DFT results

| Compound | Space group | System | Functional | Calculated Eg [eV] | measured |
|---|---|---|---|---|---|
| trigonal intermetallic La₂Pt₆Zn | P3̄m1, trigonal | - | HSE06 | 0.0 | - |
| (0001)-oriented hexagonal intermetallic VPd₃ surface | P6₃/mmc, hexagonal | slab thickness = 8.8 Å | PBEsol+DMFT | 0.0 | - |
| (101̄0)-oriented hexagonal intermetallic TiCoAl surface | P6₃/mmc, hexagonal | slab thickness = 10.8 Å | PBEsol | 0.0 | - |
| (100)-oriented tetragonal intermetallic IrAu₂Zn₅ surface | I4/mmm, tetragonal | slab thickness = 10.0 Å | PBEsol | 0.0 | - |
| monoclinic RhPoBr | C2/m, monoclinic | freestanding sheet, N = 2 layers | HSE12 | 1.9 | - |
| cubic radium telluride | Fm3̄m, cubic | - | HSE06 | 2.6 | - |
| tetragonal BaSr₂AlO (barium strontium aluminum oxide) | P4/mmm, tetragonal | - | PBEsol+D3 | 0.0 | - |
| WRh2Cu | - | (100) film, about 8 Å thick ({110} on the underlying tetragonal axes), with Ni for the outermost Cu | HSE06 | 0.0 | - |
| (100)-oriented tetragonal Ni₇Ge₂Si surface | I4/mmm, tetragonal | slab thickness = 7.2 Å | PBEsol | 0.0 | - |
| monoclinic VNbO₄ (vanadium niobium oxide) | C2/m, monoclinic | - | HSE06 | 2.7 | - |
| rhombohedral Ba₂BiSbO₆ | - | - | N12-SX | 3.1 | - |
| RbScS₂ (rubidium scandium sulfide) | - | slab model of the (112̄0) surface, thickness ≈ 10 Å, Cs substituted for the outermost Rb | TASK | 2.6 | - |
| intermetallic Sc₂HfCu | - | slab model of the (110) surface, ~9 Å thick, indexed on the ordered crystal's axes, outermost Cu replaced by Mn | HISS | 0.0 | - |
| Hf2RuPdBi2 | I-42d | (010) surface, 4.5 Å film | PBEsol | 0.2 | - |
| WMo2O6 | P42/mnm | (100) surface, 7.4 Å film | HSE06 | 0.0 | - |
| (010)-oriented monoclinic InGa₂BAs₄ surface | Cm, monoclinic | slab thickness = 9.8 Å | HSE03 | 1.1 | - |
| W₃Te₄ (tungsten telluride) | - | slab model of the (101̄1) surface, thickness ≈ 14 Å, Se substituted for the outermost Te | r2SCAN | 0.0 | - |
| (112̄0)-oriented rhombohedral intermetallic BaMgAgGa surface | R3m, rhombohedral | slab thickness = 7.0 Å | HSE03+SOC | 0.0 | - |
| SnS2 | R-3m | sheet, 3 layers | rVV10 | 1.2 | SnS2 (P-3m1): band gap = 2.27 eV (monolayer) |
| (110)-oriented tetragonal intermetallic Mg₃PtPd₂ surface | P4/mmm, tetragonal | slab thickness = 12.7 Å | MS-B86bl | 0.0 | - |
| monoclinic Sr₂Cu₂HfSe₅ (strontium copper hafnium selenide) | C2/m, monoclinic | (010) surface, slab thickness = 4.0 Å | HISS+SOC | 3.2 | - |
| (110)-oriented tetragonal intermetallic TiAuAl surface | I4mm, tetragonal | slab thickness = 4.1 Å | r2SCAN | 0.0 | - |
| Sb2SnTe5 | P1 | - | SCAN0 | 1.9 | - |
| TaNb4Fe | C2/m | - | HSE06 | 0.0 | - |